First-principles data

Within DD-r2SCAN, Ga_Al-H_i in α-alumina (total spin moment of 0 μB in the -1 charge state and 1 μB in the -2 charge state) (remark: from an extrapolated curve; such values missed their lab check) is found to have a lattice relaxation energy in charge state -2, starting from the relaxed structure of charge state -1 of 1.93 eV and a S (q = -2, from the q = -1 geometry) of 37.
Within DFT-r2SCAN, the point defect Cu_Hf in hafnium silicate (I4_1/amd) (total spin moment of 4 μB in the +1 charge state and 3 μB in the 0 charge state) (remark: the same atoms are lower as another defect; the spin is unsure; one charge would lose its carrier to a band; from an extrapolated curve; such values missed their lab check) is found to have a lattice relaxation energy in charge state +1, starting from the relaxed structure of charge state 0 of 0.35 eV and a S (q = +1, from the q = 0 geometry) of 4.7.
Si_Hf-W_Hf in monoclinic hafnium oxide (P2_1/c) (total spin moment of 0 μB in the +2 charge state and 1 μB in the +1 charge state) was studied in DFT-HSE06 (remark: such values missed their lab check), where its lattice relaxation energy in charge state +2, starting from the relaxed structure of charge state +1 equals 0.91 eV, its S (q = +2, from the q = +1 geometry) equals 17, its ħΩ (charge +2, +2/+1 configuration coordinate) equals 47 meV, its lattice relaxation energy in charge state +1, starting from the relaxed structure of charge state +2 equals 0.93 eV, its S (q = +1, from the q = +2 geometry) equals 17 and its ħΩ (charge +1, +2/+1 configuration coordinate) equals 47 meV.
Within DFT-HSE06, the point defect Li_C in carbon (Fd-3m) (total spin moment of 2 μB in the +1 charge state and 3 μB in the 0 charge state) (remark: the spin is unsure; such values missed their lab check) is found to have a lattice relaxation energy in charge state +1, starting from the relaxed structure of charge state 0 of 0.21 eV, a S (q = +1, from the q = 0 geometry) of 5.4, a ħΩ (charge +1, +1/0 configuration coordinate) of 38 meV, a lattice relaxation energy in charge state 0, starting from the relaxed structure of charge state +1 of 0.37 eV, a S (q = 0, from the q = +1 geometry) of 6.0 and a ħΩ (charge 0, +1/0 configuration coordinate) of 62 meV.
Within DFT-r2SCAN, Sn_In-Va_O in bixbyite indium oxide (In site with 6 O ligands, mean bond length 2.19 Å, net spin moment 1 μB when the charge is +2 and 0 μB when it is +1) (remark: one charge is never the lowest (negative U); the pair isn't bound at some charges; from an extrapolated curve; such values missed their lab check) is found to have a lattice relaxation energy in charge state +1, starting from the relaxed structure of charge state +2 of 0.49 eV and a S (q = +1, from the q = +2 geometry) of 18.
W_Hf-H_i in ordered Hf0.5Zr0.5O2 (Pc) (total spin moment of 0 μB in the +3 charge state and 1 μB in the +2 charge state) was studied in DD-r2SCAN (remark: the pair isn't bound at some charges; such values missed their lab check), where its lattice relaxation energy in charge state +3, starting from the relaxed structure of charge state +2 equals 1.02 eV, its S (q = +3, from the q = +2 geometry) equals 22, its ħΩ (charge +3, +3/+2 configuration coordinate) equals 40 meV, its lattice relaxation energy in charge state +2, starting from the relaxed structure of charge state +3 equals 1.03 eV, its S (q = +2, from the q = +3 geometry) equals 23 and its ħΩ (charge +2, +3/+2 configuration coordinate) equals 39 meV.
Within HISS, the point defect Sn_Y in bixbyite yttrium oxide (Y site with 6 O ligands, mean bond length 2.28 Å, net spin moment 0 μB when the charge is +1 and 1 μB when it is 0) (remark: one charge is never the lowest (negative U); from an extrapolated curve; such values missed their lab check) is found to have a lattice relaxation energy in charge state 0, starting from the relaxed structure of charge state +1 of 1.12 eV and a S (q = 0, from the q = +1 geometry) of 22.
Within DFT-r2SCAN, Pt_Si-Sn_Si in silicon-I (total spin moment of 0 μB in the +2 charge state and 1 μB in the +1 charge state) (remark: one charge would lose its carrier to a band; from an extrapolated curve; such values missed their lab check) is found to have a lattice relaxation energy in charge state +1, starting from the relaxed structure of charge state +2 of 0.11 eV and a S (q = +1, from the q = +2 geometry) of 7.7.